Formula  Space group  Case  Theory  Remark  Result
gas-phase formation of In(CH3S)F2 and HF from InF3 and CH3SH by protonolysis  -  -  ωB97X-D3(BJ)  -  reaction entropy at 298 K and 1 bar -9.5 J/(mol K); zero-point contribution to the reaction enthalpy 1.1 kJ/mol
single Ti atom adsorbed at the B step edge (triangular microfacet) of Os(0001)  -  -  transition-state theory on r²SCAN+rVV10  this method missed its lab check on barriers  rate per path of descending the step by a hop (25 °C) 0.0029 s⁻¹; rate per path of descending the step by a hop (100 °C) 3.3 s⁻¹; rate per path of descending the step by a hop (250 °C) 9900 s⁻¹; rate per path of descending the step by a hop (400 °C) 840000 s⁻¹
cubic CuZn  Pm-3m, no. 221  decohesion between adjacent (111) planes, interlayer spacing 0.84 Å at the cut, Zn termination on one face and Cu on the other  r²SCAN+rVV10 on r²SCAN geometries  not checked against measurements  rigid work of separation (both faces together, unrelaxed) 4.15 J/m²; peak traction (in rigid separation, estimated at r2SCAN's peak opening) 21.0 GPa
a-As2Se3  -  reaction As-Se + HCl → As-Cl + H-Se of one molecule with one As-Se bond, at one 2.43 Å bond selected for low transition-state and product energies, attacked As coordinated by 3 Se, leaving Se by 2 As, As–Se–As angle 88°  PBE0-D3(BJ) on r²SCAN+rVV10 geometries  not checked against measurements; a learned potential made the glass  energy of the molecule beside the bond before it reacts (relative to the free gas and the empty glass) -0.13 eV
low-density a-InGaZnO4 model with ρ = 4.75 g·cm⁻³  -  O atom (of a hydroxyl; neighbours Ga at 2.05 Å (which has 5 O), Zn at 2.15 Å (4 O), In at 2.33 Å (5 O); H at 0.972 Å; 0.97 Å from the defect) at interstitial H (charge +1; as a hydroxyl; nearest metals Ga at 2.4 Å, Zn at 2.6 Å, In at 2.7 Å, Ga at 3.2 Å and Zn at 3.3 Å), broadened by 1 eV, energy scale aligned to the experimental peak of ZnO  r²SCAN with a full core hole  not checked against measurements; a learned potential made the glass; includes a lasting rearrangement of the glass  peak cross-section of the O K-edge absorption (1st of 2 peaks) 1.80 Mb; peak cross-section of the O K-edge absorption (2nd of 2 peaks) 0.89 Mb
m-ZrO2  -  pair made of a silicon atom occupying a zirconium lattice site and a niobium atom occupying a zirconium lattice site (Si_Zr–Nb_Zr), charge 0, spin 1/2, about C1 symmetry, nucleus: Zr with 7 O at 2.03 to 2.31 Å, 3.94 Å from the atom with the most spin  DD-PBE0 on HSE06 geometries  hardly checked against measurements for such a metal; the isotropic part lacks core polarization  axial ⁹¹Zr hyperfine coupling b (A∥ = a + 2b) -0.59 MHz
gaseous ZnEt2(NHMe2)  -  name: (dimethylamine)diethylzinc  G0W0@ωB97X-D3(BJ)//ωB97X-D3(BJ)  -  binding energy of occupied level 1 (counted from the highest, with levels of like energy grouped) 8.1 eV
monoclinic Ga2O3  -  pair made of a sulfur atom occupying an oxygen lattice site and a magnesium atom occupying a gallium lattice site (S_O–Mg_Ga), energetically preferred configuration in each charge state  DD-r²SCAN  not checked against measurements  lowest principal value of the elastic dipole (positive if it expands the crystal) (charge +1, Fermi level at the valence band top) 6.5 eV; middle principal value of the elastic dipole (positive if it expands the crystal) (charge +1, Fermi level at the valence band top) 18.7 eV; highest principal value of the elastic dipole (positive if it expands the crystal) (charge +1, Fermi level at the valence band top) 22.8 eV
Br/Pd(111) with 1.3 Br atoms nm⁻² adsorbed on the originally clean surface  -  periodic surface cell, 0.79 nm² in area  r²SCAN+rVV10  its electronic state is in doubt; r2SCAN+rVV10's magnetism here may be an artefact  mean Bader charge before the modification (surface Pd bonded to 1 Br of the added atoms) -0.04 e; mean Bader charge after the modification (surface Pd bonded to 1 Br of the added atoms) 0.05 e; mean length of the intact back bonds to Pd before the modification (surface Pd bonded to 1 Br of the added atoms) 2.754 Å; mean length of the intact back bonds to Pd after the modification (surface Pd bonded to 1 Br of the added atoms) 2.775 Å
W(110) with no preadsorbed species  -  band of the C-C stretch of CH3 bonded to C (mixed with the C-C stretch of C bonded to three C and Ru; the lower in wavenumber of 2 such; one mode per cell) at the reacting site after the step Ru(dmbd)(CO)3 → Ru(dmbd)(CO)2* + CO* (dmbd = 2,3-dimethylbutadiene), computational cell 1.1 nm² in area  GGA-PBEsol  such values missed their lab check in r2SCAN+rVV10; the product may have lower forms  harmonic wavenumber 723 cm-1
bare (110)-oriented niobium surface  -  ordered monolayer of the phosphonic acid C4H11O3P (R-PO(OH)2 → RPO3H* + ½ H2, R = butyl)  optB88-vdW on rev-vdW-DF2 geometries  this kind of calculation missed its lab check  packing density with the lowest energy per molecule (out of 3.72, 4.34 and 5.21) 3.72 molecules/nm²
OH/a-HfO2, clean amorphous surface  -  molecular adsorbate, areal density 0.84 nm⁻²  HSE06-D3//r²SCAN+rVV10  not checked against measurements; one small patch, and a learned potential made the glass  adsorption energy (negative if bound) -1.81 eV